Computed values

Formula, Symmetry, System, Functional, Remark, Result
Ba1 S7 W2, C2, -, r²SCAN+rVV10, -, formation enthalpy -0.8 eV/atom
Ca1 Hf1 Li1 Pd1, P4/nmm, (001) surface plane, "learned potential, on a structure that it relaxed and DFT didn't", -, N adsorption energy from a machine-learned potential (structure relaxed with the same potential) -1.72 eV
"germanium with boron and phosphorus concentrations of 10^19.9 and 10^16 cm⁻³ respectively, grown at 900 °C under a hydrogen partial pressure of 10^−4 bar and post-annealed at 600 °C", -, -, VASP (PBEsol with hybrid band edges), -, log10 of the hole concentration in cm⁻³ 19.90; acceptor depth 0.00688 eV; log10 of the compensating charge density in cm⁻³ 15.99; thermodynamic supersaturation 0.378 eV
"GaN, doped with 10^15.2 cm⁻³ Mg, grown at 1180 °C with anion share 1 and 10^0 bar of hydrogen, annealed at 900 °C", -, -, VASP (PBEsol with hybrid band edges), "hydrogen from H2 or its compound with the anion, whichever gives it the lower chemical potential", acceptor depth 0.529 eV
"slab of Si(111) (surface site fractions ⅔ H and ⅓ I, lattice strain −2.5%)", -, -, our DFT code (LDA), -, energy change upon grafting -0.286 eV per site; surface ionization potential 4.82 eV; E_vac − E_CBM 4.63 eV
cubic Laves phase ThIr2, -, (331) surface plane, r2SCAN meta-GGA, -, surface energy σ 1.8 J/m²
CsAlS2, I-42d, -, HSE06 hybrid DFT, -, "computed smallest direct band-gap energy E_g,dir 4.65 eV"
B2 TlBr, -, (111) surface plane, "HSE06, with the vacuum from r²SCAN+rVV10", -, "IP_HSE06 5.80 eV; EA (HSE06, most stable surface) 3.34 eV"